- SiO2(101) (α-cristobalite, single SiOH: 4.9 nm⁻²), Cl atom (bonded to V; accepting an H bond from O; one of 3 alike) of intact adsorbed VOCl3, coverage 0.61 × 10¹⁴ cm⁻²: PBEsol ΔSCF on r2SCAN+rVV10 geometries (remark: not checked against measurements) chemical shift ΔEb of the chlorine 2p3/2 binding energy relative to chlorine bonded to vanadium in VOCl3 vapour -1.30 eV